Simulation summary

crystal & symmetry & method & result \\
\hline
Sr$_2$CaAu$_4$Ga$_3$ & P$\bar{4}$m2 & DFT-r2SCAN & elastic constant (C44) 15.0 GPa \\
NiPd7 & Fm-3m & DFT-r2SCAN & elastic constant (C11) 233 GPa; elastic constant (C12) 156 GPa; elastic constant (C44) 85.5 GPa \\